formula & space group & theory & calculated lowest direct bandgap [eV] & experiment \\
\hline
PbLa2S4 & P2221 & r²SCAN+rVV10 & 2.31 & - \\
Sb$_{2}$SiO$_{5}$ & C2/c & r2SCAN & 4.05 & - \\
BiTeI & P3m1 & HSE06 & 1.60 & BiTeI (P-3m1): band gap = 0.38 eV \\
NaZr2N3 & C2/m & HSE06 & 1.82 & - \\